According to ωB97M-V//r2SCAN+rVV10, tetrakis(dimethylamido)hafnium adsorbed on a full inhibitor layer of butyltrihydroxysilane (bound by Si(nBu)(OH)3 + H* → SiC4H11O2* + H2O; 2.8 per nm²), less one molecule per cell, on amorphous SiO<sub>2</sub> with 4.1 OH per 100 Å² of surface (1.45 nm² supercell) (remark: not checked against measurements; a better pose may have been missed; one patch of a glass that a learned potential made; the slab has a lower form) has a non-dissociative adsorption energy (negative if bound) of -1.26 eV.
At the rev-vdW-DF2//r2SCAN+rVV10 level, tetrakis(dimethylamido)hafnium adsorbed on a full inhibitor layer of 1,2,4-triazole (bound by triazole → C2H2N3* + ½ H2; 5.4 per nm²), less one molecule per cell, on bare Cu(111) slab (1.48 nm² supercell) (remark: not checked against measurements; a better pose may have been missed; the inhibitors move aside, over an unknown barrier) shows a non-dissociative adsorption energy (negative if bound) of -1.24 eV.